First-principles data

[r²SCAN + T-matrix and Boltzmann transport] 4H-SiC, Hf at the C position, 4H phase, off-center Hf_C(h) in the +2 charge state, akin to a vacancy-interstitial complex, without electron-phonon scattering, orientationally averaged (remark: this method missed its lab check on dopants that give free carriers; the defect's scattering is probably a little low; rough, as it's largely extrapolated to long waves): κ_lat(300 K) at a defect concentration of 1×10²¹ cm⁻³ = 29.4 W m⁻¹ K⁻¹